Computed values

a-Ta0.6Sc0.4O2.1 gate dielectric on 4H-SiC | dielectric-dependent PBE0 (remark: a learned potential made the glass) | calculated insulator gap 5.886 eV
a-Zr0.7Y0.3O1.85 gate dielectric on Ge | dielectric-dependent PBE0 (remark: a learned potential made the glass; this method failed its lab check) | calculated insulator gap 5.778 eV
amorphous Sm0.6Ga0.4O1.5 on 4H-SiC | dielectric-dependent PBE0 (remark: a learned potential made the glass; 4f levels left out) | calculated insulator gap 5.305 eV
a-La0.8Nb0.2O1.7 gate dielectric on GaN | dielectric-dependent PBE0 (remark: a learned potential made the glass) | calculated insulator gap 5.427 eV
a-Ta0.8Ba0.2O2.2 gate dielectric on 4H-SiC | dielectric-dependent PBE0 (remark: a learned potential made the glass) | calculated insulator gap 5.702 eV
amorphous Ba0.9Al0.1O1.05 on 4H-SiC | dielectric-dependent PBE0 (remark: a learned potential made the glass) | calculated insulator gap 4.111 eV
a-Zr0.6Ge0.4O2 gate dielectric on 4H-SiC | dielectric-dependent PBE0 (remark: a learned potential made the glass) | calculated insulator gap 6.122 eV
a-Y0.8Si0.2O1.16N0.29 gate dielectric on 4H-SiC | dielectric-dependent PBE0 (remark: a learned potential made the glass) | calculated insulator gap 4.566 eV